First-principles data

Within DFT-r2SCAN, an In atom (bonded to 5 O at 2.04 to 2.22 Å) (the higher in coupling of 2 such) in amorphous In$_{2}$O$_{3}$ (defect-free quenched configuration #1) (remark: such values missed their lab check, which had only other elements; a learned potential made the glass) is found to have a quadrupole coupling constant C_Q of ¹¹⁵In of 178 MHz and an EFG tensor asymmetry of 0.51.

An In atom (neighbours O at 2.06, 2.09, 2.15, 2.18 and 2.34 Å; nearest metal Zn at 3.01 Å) in amorphous phase of In-Ga-Zn-O with 3:2:1 cation stoichiometry (defect-free quenched configuration #2) was studied in LAK ΔSCF on r2SCAN geometries (remark: not checked against measurements; a learned potential made the glass), where its E$_{B}$(In 3d) − ⟨E$_{B}$(In 3d, defect-free film)⟩ equals 0.27 eV.

Within PBE0-D3(BJ), the gas-phase reaction MgCp2(SMe2) → MgCp2 + Me2S is found to have a Mg-S bond length to the leaving ligand in the reactant of 2.751 angstrom, a cumulative Wiberg-Mayer bond order of the leaving ligand to the remaining fragment of 0.15, a relaxed force constant of the cleaved bond, before cleavage of 17 N/m, a sum of Bader atomic charges over the leaving ligand in the reactant of 0.00 e and an electronic dissociation energy to frozen fragments of 54 kJ mol⁻¹.

calcium- and zirconium-codoped wurtzite AlN, with 16.7% and 16.7% of cation sites occupied, respectively ((0001) thin film under -3% biaxial strain, one quasirandom Al$_{32}$Ca$_{8}$Zr$_{8}$N$_{48}$ supercell, monodomain state) was studied in r2SCAN+rVV10 (remark: this method missed its lab check), where its clamped-film piezoelectric coefficient d$_{33}$,f along the film normal equals 3.86 pm/V.